Formula  Symmetry  Theory  Result  expt.
Al4P3As  P-4m2  PBEsol  hole eff. mass (directional harmonic avg.) 0.317 m_e; G_VRH 44.20 GPa; Young's modulus (Voigt–Reuss–Hill average) 112.6 GPa; elastic modulus C11 151.4 GPa; elastic modulus C12 35.34 GPa  -
rhombohedral GeTe  -  PBE  hole eff. mass (directional harmonic avg.) 0.126 m_e  hole mass = 0.3 m_e (2e+20 carriers per cm³, density-of-states)